{"formula": "gaseous InH(OH)2", "case": "name: hydridodihydroxoindium", "xc": "r2SCAN-D4//ωB97X-D3(BJ)", "remark": "not checked against measurements", "vertical ionization energy [eV]": 10.23, "adiabatic ionization energy (the cation is rearranged) [eV]": 7.36, "adiabatic electron affinity [eV]": 0.95, "anion vertical detachment energy [eV]": 1.83}
{"formula": "the gas-phase dissociative ionization e⁻ + SnCl3(OtBu) → SnCl3⁺ + OtBu + 2 e⁻", "xc": "r2SCAN-D4//ωB97X-D3(BJ)", "remark": "not checked against measurements", "thermochemical threshold energy at 0 K [eV]": 11.72}
{"formula": "Ir(111) at zero adsorbate coverage", "case": "etch step NF3(g) → F (on 1 Ir) + NF2 (on 1 Ir) (NF3 breaking its N-F bond), 1.02 nm² surface cell", "xc": "transition-state theory on r2SCAN+rVV10", "remark": "not checked against measurements", "log10 of the rate of crossing the barrier in s⁻¹ (from the gas at 1 Torr, per free site, 250 °C)": 4.8, "log10 of the rate of crossing the barrier in s⁻¹ (from the gas at 1 Torr, per free site, 600 °C)": 3.6, "log10 of the rate constant of crossing the barrier in s⁻¹ (from the adsorbed state, 25 °C)": 11.2, "log10 of the rate constant of crossing the barrier in s⁻¹ (from the adsorbed state, 250 °C)": 11.9, "log10 of the rate constant of crossing the barrier in s⁻¹ (from the adsorbed state, 600 °C)": 12.3}
{"formula": "4H-CSi", "sg": "P63mc", "case": "scandium atom occupying a silicon lattice site (Sc_Si), most stable configuration of each charge state", "xc": "DD-r2SCAN", "remark": "not checked against measurements", "relaxation volume (charge -1, Fermi level at the valence band top) [Å³]": 9.9, "relaxation volume (charge -1, Fermi level at the conduction band bottom) [Å³]": 9.4, "slope of the formation energy with tensile biaxial strain in the (001) plane (charge -1, Fermi level at the valence band top) [meV/%]": -278, "slope of the formation energy with tensile strain under uniaxial stress along [100] (charge -1, Fermi level at the valence band top) [meV/%]": -111}
{"formula": "gas-phase dissociative electron attachment e⁻ + WCl5(OiPr) → WCl4(OiPr)⁻ + Cl", "xc": "r2SCAN-D4//ωB97X-D3(BJ)", "remark": "not checked against measurements", "thermochemical threshold energy at 0 K [eV]": 0.10}
{"formula": "the gas-phase dissociative ionization e⁻ + AlCl → Al⁺ + Cl + 2 e⁻", "xc": "B2GP-PLYP-D3(BJ)//ωB97X-D3(BJ)", "remark": "not checked against measurements", "thermochemical threshold energy at 0 K [eV]": 11.03}
{"formula": "amorphous Ga-Zn oxide (Ga:Zn = 1:2)", "case": "H atom (neighbours Zn at 1.72 Å (which has 5 O), Ga at 1.95 Å (4 O); nearest O at 2.28 and 2.29 Å) with the most spin in its sphere at interstitial H (charge 0; as H on metal; nearest metals Zn at 1.7 Å, Ga at 1.9 Å, Ga at 2.7 Å, Zn at 2.9 Å and Ga at 2.9 Å)", "xc": "HSE06 on r2SCAN geometries", "remark": "a learned potential made the glass; the structure isn't a minimum in HSE06; this form is never the stable one in HSE06", "net s spin on the atom (in its PAW sphere) [electrons]": 0.247}
{"formula": "beta-Ga2O3", "sg": "C2/m", "case": "N on O's site, threefold (two tetrahedral Ga neighbors) O site, charge -1, no free-carrier scattering, averaged over directions", "xc": "HSE06 (partly with r2SCAN force constants) + T-matrix and Boltzmann transport", "remark": "the same calculation in r2SCAN missed its lab check on dopants that give free carriers; the defect's scattering is probably a little low", "threshold defect concentration (lowering the lattice thermal conductivity at 300 K by 10%) [cm⁻³]": 3.8e+20}
{"formula": "amorphous In-Ga-Zn-O (In:Ga:Zn = 5:1:3)", "case": "O atom (bonded to 2 In and 2 Zn; 3.95 Å from the defect) at interstitial H (charge -1; as a hydroxyl; nearest metals Zn at 2.4 Å, Ga at 2.5 Å, In at 2.6 Å, In at 2.7 Å and In at 2.8 Å)", "xc": "r2SCAN meta-GGA", "remark": "such values missed their lab check; a learned potential made the glass; metals trap two of the electrons, and in HSE06 such forms are almost never as stable as charge +1", "quadrupole coupling C_Q of ¹⁷O [MHz]": 3.32, "field-gradient asymmetry η": 0.50}
{"formula": "gas-phase dissociative electron attachment e⁻ + CH2=C=O → CHCO + H⁻", "case": "parent molecule: ketene", "xc": "CCSD(T)//ωB97X-D3(BJ)", "remark": "not checked against measurements", "thermochemical threshold energy at 0 K [eV]": 3.79}
{"formula": "V/1H-MoS2 monolayer with one upper-face S monovacancy (one V atom, no substrate)", "xc": "HSE06+rVV10 on r2SCAN+rVV10 geometries", "remark": "the same calculation in r2SCAN+rVV10 missed its lab check", "binding energy (at its deepest site, against the free atom, positive if bound) [eV]": 4.08, "energy relative to the free atom (at the transition state for passing through) [eV]": -0.37, "energy relative to an adatom on the pristine sheet (at its deepest site) [eV]": -2.07, "energy relative to an adatom on the pristine sheet (at the transition state for passing through) [eV]": 1.64}
{"formula": "amorphous In-Zn oxide (In:Zn = 1:3)", "case": "O atom (neighbours Zn at 1.94 Å (which has 4 O), Zn at 1.96 Å (3 O), Zn at 2.16 Å (5 O), In at 2.27 Å (6 O); 2.52 Å from the defect) at an O vacancy (charge +2; the missing O was bonded to 1 In and 3 Zn; nearest metals Zn at 2.1 Å, In at 2.2 Å, Zn at 2.3 Å, Zn at 2.4 Å and In at 3.4 Å), 1 eV broadening, energy scale calibrated to ZnO's measured peak", "xc": "r2SCAN with half a core hole", "remark": "such values missed their lab check; a learned potential made the glass; includes a lasting rearrangement of the glass", "onset of the O K-edge absorption (where the cross-section reaches 0.25 Mb) [eV]": 531.38, "centroid of the O K-edge absorption (over 528 to 548 eV) [eV]": 538.51, "peak energy of the O K-edge absorption (1st of 5 peaks) [eV]": 533.7, "peak energy of the O K-edge absorption (2nd of 5 peaks) [eV]": 536.8, "peak energy of the O K-edge absorption (3rd of 5 peaks) [eV]": 538.6, "peak energy of the O K-edge absorption (4th of 5 peaks) [eV]": 545.3}
{"formula": "gas-phase dissociative ionization e⁻ + SH(NEt2) → SH + NEt2⁺ (rearranged) + 2 e⁻", "xc": "CCSD(T)//ωB97X-D3(BJ)", "remark": "not checked against measurements", "thermochemical threshold energy at 0 K [eV]": 7.62}
{"formula": "Al–O bond cleavage in the Al silicate cluster model [Al(OH)3-OSi(OH)3]⁻ by OH⁻ in aqueous solution", "case": "1 M etchant, +3 explicit H2O, hydrolytic cleavage", "xc": "ωB97M-V/C-PCM//B3LYP-D4", "remark": "this method missed its lab check; the change with temperature is unreliable; continuum solvation is poor at so high a charge; the metal has fewer neighbors than in many solids, so may react far more easily than its film; the metal may hold too few waters; ωB97M-V's barriers on metals are below measured ones; forms with a further bridge, which can be much lower, were left out", "log10 of the Eyring rate per bond in s⁻¹ (80 °C, 1 mol/L of etchant)": 4.9}
{"formula": "gaseous MoCpH", "case": "name: (cyclopentadienyl)hydridomolybdenum", "xc": "PBE0-D3(BJ)//ωB97X-D3(BJ)", "remark": "not checked against measurements", "anion vertical detachment energy [eV]": 1.10}
{"formula": "gas-phase fragmentation of the AlCl(NCO)⁻ anion to Al(NCO)⁻ and atomic chlorine", "xc": "ωB97M-V//ωB97X-D3(BJ)", "remark": "not checked against measurements", "dissociation energy at 0 K [eV]": 5.25}